Simulation summary

Compound & Space group & Case & Functional & Workfunction [eV] \\
\hline
hexagonal ScAl3 (scandium trialuminide) & P6_3/mmc & (10-11) facet, outermost layer Al, subsurface Sc & r2SCAN meta-GGA & 4.06 \\